a CdZnSe2(11-20) slab [R3m, #160] (6.3 Å film) was studied in HSE06@PBE, where its E_vac − E_CBM equals 3.85 eV.